DFT results

| crystal | system | method | remark | ¹⁷O quadrupole coupling constant (C_Q) [MHz] |
|---|---|---|---|---|
| amorphous InGaZnO4 (cooled at 270 K/ps) | O atom (bonded to 2 Ga and 1 Zn; to 3 Ga and 1 Zn without the defect; 2.50 Å from the defect) at an O vacancy (charge 0; the missing O was bonded to 1 In, 1 Ga and 2 Zn; nearest metals In at 1.6 Å, Zn at 1.8 Å, Ga at 2.3 Å, Zn at 2.8 Å and Ga at 3.4 Å) | HSE06 on r²SCAN geometries | such values missed their lab check; a learned potential made the glass | 3.57 |